Computed values

At the PBEsol level, a (111) film of Rb2SbCl6 (about 12 Å thick) shows a density of states N(E) averaged over approximately EF ± 0.2 eV of 0.375 states/eV per atom.